Simulation summary

At the r2SCAN+rVV10 level, PbGe$_3$Se$_4$ in Pm$\bar{3}$m shows a formation energy from the elements of -0.22 eV/atom.
Experimentally, SnSe (Pnma) has a formation enthalpy of -94.1 kJ/mol, or -0.488 eV/atom (298 K). According to r2SCAN+rVV10, alpha-SnSe in Pnma (no spin) has a formation energy from the elements of -0.48 eV/atom.
According to r2SCAN meta-GGA, Ga$_7$Ge$_2$ in P2/m has a formation energy from the elements of 0.05 eV/atom.
According to r2SCAN meta-GGA, LaPd2VO6 in P-1 has a formation energy from the elements of -2.16 eV/atom.
At the r2SCAN meta-GGA level, Y$_3$HfPt$_4$PbBi$_3$ in I222 shows a formation energy from the elements of -1.07 eV/atom.
According to r2SCAN+U, Li$_3$MgNi$_3$RuO$_8$ in P2 has a formation energy from the elements of -1.77 eV/atom.
At the r2SCAN+rVV10 level, NbAsO$_3$ in Immm shows a formation energy from the elements of -2.07 eV/atom.
According to r2SCAN meta-GGA, Na$_2$Mn$_2$GeO$_5$ in Pnma has a formation energy from the elements of -1.86 eV/atom.
According to r2SCAN+U, ludwigite (Mg$_2$FeO$_2$(BO$_3$)) has a formation energy from the elements of -2.64 eV/atom.
According to r2SCAN+U, Zn$_2$Mn$_2$Nb$_2$O$_9$ in P$\bar{3}$c1 has a formation energy from the elements of -2.42 eV/atom.
At the r2SCAN meta-GGA level, Hf$_2$Ti$_2$VMn$_6$Si in P$\bar{3}$m1 shows a formation energy from the elements of -0.27 eV/atom.
According to r2SCAN+U, BaCoPtO4 in R3 has a formation energy from the elements of -1.58 eV/atom.